DFT results

crystal  symmetry  case  theory  unit-cell edge length a [Å]  unit cell dimension b [Å]  length of lattice vector c [Å]  avg. dopant–NN distance (4 neighbors) [Å]  volumetric strain based on volume per atom [%]
orthorhombic MnRhSi  No. 62  Au on the Rh site, 1 in 8  r²SCAN  6.194  3.790  7.210  2.487  1.376